DFT results

crystal & case & theory & remark & initial-state Se 3d binding-energy shift from the perfect crystal (one atom 4.2 Å from the defect's centre) [eV] & initial-state Zn 2p binding-energy shift from the perfect crystal (mean over 4 atoms 5.2 Å from the defect's centre) [eV] & initial-state Zn 2p binding-energy shift from the perfect crystal (one atom 5.9 Å from the defect's centre) [eV] \\
\hline
ZnSe & Al_Zn–Vac_Zn center, charge state -1 & r2SCAN & such values missed their lab check, which had only other elements & 0.12 & -0.56 & -0.57 \\